Simulation summary

[DFT-r2SCAN] tetragonal NiPd2Pt (space group P4mm): log moment slope with log volume = 0.39, hydrostatic bulk modulus = 206 GPa
[DFT-r2SCAN] V4WRu3 (space group Pmmm): absorption of a small sphere in water (400 to 700 nm) = 7.5 μm²/μm³, absorption of a small sphere in water (700 to 1350 nm) = 3.1 μm²/μm³